Computed values

- Mg2Zr2Au2AgZn [P-4m2]: r2SCAN+SOC atomic volume 18 Å³ per atom
- Cs<sub>4</sub>IrO<sub>4</sub> [C2/m, #12]: DFT-PBEsol atomic volume 24 Å³ per atom
- TaNiAl [P-6m2, #187]: DFT-r2SCAN mean density of states in a window of roughly ±0.2 eV centred on E<sub>F</sub> 0.796 states/eV per atom, mean Fermi speed 2.372 10⁵ m/s
- kotulskite (PdTe) [P63/mmc]: DFT (LDA) mean density of states in a window of roughly ±0.2 eV centred on E<sub>F</sub> 0.524 states/eV per atom, mean Fermi speed 5.730 10⁵ m/s
- AlB<sub>2</sub>N<sub>3</sub> [Cm, #8], uniaxial [100] strain of -2%: SCAN+rVV10 atomic volume 8 Å³ per atom
- BaCaIn₂Al₂Te₈ [P422], ε_biax = -3% in the (001) plane: DD-PBE0+SOC calculated band gap E<sub>g</sub> 1.1 eV
- MgTi<sub>2</sub>Zn [P4mm, #99], constrained to the MgSc<sub>2</sub>Zn lattice: WC mean density of states in a window of roughly ±0.2 eV centred on E<sub>F</sub> 0.874 states/eV per atom, mean Fermi speed 2.600 10⁵ m/s
- CaPd<sub>2</sub>Sb [R-3m, #166]: DFT-HSE06 mean density of states in a window of roughly ±0.2 eV centred on E<sub>F</sub> 0.390 states/eV per atom, mean Fermi speed 6.849 10⁵ m/s